Simulation summary

Compound	System	Method	Remark	Result
amorphous In-Ga-Zn-O (In:Ga:Zn = 5:1:6)	Zn atom (bonded to 4 O; to 5 O without the defect; 3.64 Å from the defect) at interstitial H (charge -1; as H on metal; nearest metals Zn at 1.6 Å, Zn at 1.7 Å, In at 2.7 Å, In at 3.4 Å and Ga at 3.6 Å)	LAK on r2SCAN geometries	such values missed their lab check; a learned potential made the glass; usually not the lowest form at this charge; includes a lasting rearrangement of the glass	quadrupole coupling C_Q of ⁶⁷Zn -25.3 MHz
wurtzite-type AlN with scandium on 25% of the cation sites, filling adjoining basal planes sequentially	unstrained Al36Sc12N48 supercell	r2SCAN	-	static permittivity perpendicular to c (at fixed strain) 9.42; static permittivity along c (at fixed strain) 10.34
one Zn atom on a free-standing octahedral (1T) ZrS2 monolayer missing one S atom from its upper face	-	rev-vdW-DF2 on r2SCAN+rVV10 geometries	the same calculation in r2SCAN+rVV10 missed its lab check	binding energy (at its deepest site, against the free atom, positive if bound) 0.87 eV; energy relative to the free atom (at the transition state for passing through) 0.98 eV; energy relative to an adatom on the pristine sheet (at its deepest site) -0.92 eV; energy relative to an adatom on the pristine sheet (at the transition state for passing through) 0.93 eV
the reaction SiH2Br* → SiH2* + Br* on Si-terminated ZrSi2(021) (axes c < a < b)	-	RPBE//rev-vdW-DF2	not checked against measurements	reaction energy (each species adsorbed separately) -0.50 eV
amorphous In-Ga-Zn-O (In:Ga:Zn = 1:1:2)	In atom (bonded to 6 O at 2.04 to 2.26 Å), pristine structure from quench run 1	HSE06 on r2SCAN geometries	such values missed their lab check, which had only other elements; a learned potential made the glass	quadrupole coupling C_Q of ¹¹⁵In -166 MHz
gas-phase dissociative electron attachment e⁻ + MoCpMe(CO)3 → MoCp(CO)3⁻ + CH3	-	ωB97M-V//ωB97X-D3(BJ)	not checked against measurements	thermochemical threshold energy at 0 K -0.39 eV
the gas-phase dissociation RuOI2 → RuOI + I	-	CCSD(T)//ωB97X-D3(BJ)	not checked against measurements; some of this molecule's thresholds have a large triples correction; a ground state's spin is unsure	bond dissociation energy at 0 K 2.60 eV
delta-Ni5Ga3	a < b setting	r2SCAN	not checked against measurements	share of the projected density of states at the Fermi level (Ni s orbitals) 3 %; share of the projected density of states at the Fermi level (Ni p orbitals) 1 %; share of the projected density of states at the Fermi level (Ni d orbitals) 74 %; share of the projected density of states at the Fermi level (Ga s orbitals) 2 %; share of the projected density of states at the Fermi level (Ga p orbitals) 19 %
free-standing (001) slab of tetragonal (P42/nmc) ZrO2 with 6 cation layers	indices based on a 3.6 × 3.6 × 5.2 Å unit cell, 1×2 in-plane supercell, no adsorbates	one-shot HSE06 on r2SCAN+rVV10 orbitals and geometries	not checked against measurements; the k-mesh can miss a band edge	ionisation energy (mean of both faces) 8.37 eV; electron affinity (mean of both faces) 3.24 eV; calculated band gap (counting any surface states) 5.13 eV
gas-phase dissociative ionization e⁻ + Sn(O)Me2 → SnMe2⁺ + O + 2 e⁻	-	PBE0-D3(BJ)//ωB97X-D3(BJ)	not checked against measurements	thermochemical threshold energy at 0 K 11.11 eV
single Mo adatom on W(110) with Si in a quarter of its top layer	-	transition-state theory on r2SCAN+rVV10	not checked against measurements; the added element's arrangement is assumed	rate per path of hopping in the easiest direction (25 °C) 1.2e-08 s⁻¹; rate per path of hopping in the easiest direction (100 °C) 0.00017 s⁻¹; rate per path of hopping in the easiest direction (250 °C) 8.6 s⁻¹; rate per path of hopping in the easiest direction (400 °C) 3500 s⁻¹
hydroxylated α-cristobalite SiO2(101) (single silanols, 4.9 OH/nm²)	band of the symmetric Si-O stretch of O bonded to C and Si (mixed with the skeletal bend at Si bonded to C and three O; the higher in wavenumber of 2 such; one mode per cell) at the reacting site after the step O-H* + SiPh(OMe)3 → O-SiPh(OMe)2* + MeOH, lateral cell size 1.6 nm²	r2SCAN+rVV10	such values missed their lab check in r2SCAN+rVV10; the product may have lower forms	harmonic wavenumber 781 cm-1
reaction ReO3Cl(g) + e⁻ → ReO3(g) + Cl⁻(g)	-	B2GP-PLYP-D3(BJ)//ωB97X-D3(BJ)	not checked against measurements	thermochemical threshold energy at 0 K 0.85 eV
substitution step from [MoO3(OH)]⁻ to [MoO3(H3SiO4)]⁻ in water (H4SiO4 consumed, H2O released)	ligand, in any protonation state: silicate	ωB97M-V/SMD//B3LYP-D4 with no outer waters	not checked against measurements, and ωB97M-V/SMD's mean absolute error on binding constants is 8.1 log units	log10 of the equilibrium constant at 25 °C 0.8; standard Gibbs energy of reaction at 25 °C -4.8 kJ/mol
GaN (wurtzite), Mg content 33.3% and Ta content 16.7% of cation sites	zero stress, one Ga24Mg16Ta8N48 special quasirandom structure (SQS)	r2SCAN+rVV10	-	density 5.911 g/cm³; effective polar phonon frequency (perpendicular to c) 519 cm-1; effective polar phonon frequency (along c) 471 cm-1
clean InP(110)	reaction Ga(CH3)3(g) → Ga(CH3)2* + CH3* (dissociative adsorption; Ga(CH3)2 goes to the P atom and CH3 to the In atom) at two bonded surface atoms (bare In and bare P), 1.47 nm² cell	r2SCAN+rVV10	its k-points omit Γ, so the gap may be too wide	highest occupied level of the slab (before the step, relative to vacuum) -5.61 eV; lowest unoccupied level of the slab (before the step, relative to vacuum) -3.66 eV